Formula	Method	Remark	Interlayer mass-transport rate per path, hopping mechanism, downward, at 25 °C [s⁻¹]	Interlayer mass-transport rate per path, hopping mechanism, downward, at 100 °C [s⁻¹]	Interlayer mass-transport rate per path, hopping mechanism, downward, at 250 °C [s⁻¹]	Interlayer mass-transport rate per path, hopping mechanism, downward, at 400 °C [s⁻¹]
isolated Bi adatom at the A-type step (square microfacet) of Ir(111)	transition-state theory on r2SCAN+rVV10	this method missed its lab check on barriers	7.2e+08	3.2e+09	1.8e+10	4.6e+10